Simulation summary

Within r²SCAN, IrV3Zr2 (R-3m) is found to have a bulk modulus B of 187 GPa.
Within r²SCAN, Al2SrBaGe2 (P-3m1) is found to have a bulk modulus B of 49 GPa.
Fe8La21C12Sb7 (Fm-3m) was studied in r²SCAN, where its bulk modulus B equals 61 GPa.
Within r²SCAN+rVV10, Na2Zn2(C2O4)3·2H2O (P2_1/c) is found to have a bulk modulus B of 35 GPa.
Within r²SCAN, CuCoZr2 (P2_1/m) is found to have a bulk modulus B of 124 GPa.
Cr2ScYSi2C (Cm) was studied in r²SCAN, where its bulk modulus B equals 109 GPa.
Li2Eu5O8 (C2/m) was studied in r²SCAN, where its bulk modulus B equals 126 GPa.
Within r²SCAN+U, NiBiSr2O6 (I4/m) is found to have a bulk modulus B of 131 GPa.
GaInMgS4 (Imma) was studied in r²SCAN, where its bulk modulus B equals 80 GPa.
ZrMg6Y2 (P6/mmm) was studied in r²SCAN, where its bulk modulus B equals 46 GPa.
V2TiHfGe2 (I4mm) was studied in r²SCAN, where its bulk modulus B equals 141 GPa.
Within r²SCAN, VTaCu6Se8 (P-4m2) is found to have a bulk modulus B of 39 GPa.
Ce2Ge3O9 (P-1) was studied in r²SCAN+U, where its bulk modulus B equals 149 GPa.
SnNi2Y2 (Cmmm) was studied in r²SCAN, where its bulk modulus B equals 90 GPa.
Within r²SCAN, YMg2Zn9 (R-3m) is found to have a bulk modulus B of 83 GPa.
Ge2MoF8 (P-1) was studied in r²SCAN+U+rVV10, where its bulk modulus B equals 24 GPa.